Calculated properties

At the DFT-LDA level, a sheet of graphite (C) [P6_3/mmc] (2-layer) shows a cleaving energy of 0.1 J m⁻².
According to PET-OMat-S+D3(BJ) (machine-learned potential), a sheet of GaSe [P-6m2] (3 layers) has a cleaving energy of 0.3 J m⁻².
According to PET-MAD-S 1.6+D3(BJ) (machine-learned potential), a sheet of SnPtS4 [C2/m] (1 layer) has a cleaving energy of 0.3 J m⁻².
At the PBE+D3(BJ) level, a sheet of BiSbTe3 [C2/m] (2-layer) shows a cleaving energy of 0.5 J m⁻².
According to PET-OMat-S+D3(BJ) (machine-learned potential), a sheet of SnGeS2Se2 [Pm] (3-layer) has a cleaving energy of 0.4 J m⁻².
According to MACE-MPA-0+D3(BJ) (machine-learned potential), a sheet of Mg2ZnCl6 [C2/m] (1 layer) has a cleaving energy of 0.2 J m⁻².
At the rev-vdW-DF2 level, a sheet of ordered GeS0.5Se0.5 [Pmc2_1] (3-layer) shows a cleaving energy of 0.5 J m⁻².
According to PET-OMat-S+D3(BJ) (machine-learned potential), a sheet of TiPBr [P3m1] (2 layers) has a cleaving energy of 0.5 J m⁻².
At the PET-OMat-S+D3(BJ) (machine-learned potential) level, a sheet of ordered WS1.5Se0.5 [Pmn2_1] (1-layer slab) shows a cleaving energy of 0.5 J m⁻².
At the DFT-LDA level, a sheet of MoSeTe [R3m] (2-layer) shows a cleaving energy of 0.3 J m⁻².
At the PBE+D3(BJ) level, a sheet of TiSn2S4Se2 [C2/m] (1-layer slab) shows a cleaving energy of 0.4 J m⁻².
According to PBE+D3(BJ), a sheet of NbMoS4 [Cm] (1-layer slab) has a cleaving energy of 0.6 J m⁻².
According to MACE-MPA-0+D3(BJ) (machine-learned potential), a sheet of ordered W0.5Mo0.5S2 [Cm] (2-layer) has a cleaving energy of 0.5 J m⁻².
At the PBE+D3(BJ) level, a sheet of InTe [P6_3/mmc] (2-layer) shows a cleaving energy of 0.3 J m⁻².
At the rev-vdW-DF2 level, a sheet of CrPS4 [C2/m] (2-layer) shows a cleaving energy of 0.3 J m⁻².
According to PET-OMat-S+D3(BJ) (machine-learned potential), a sheet of SbScSe2Te [R3m] (3-layer) has a cleaving energy of 0.5 J m⁻².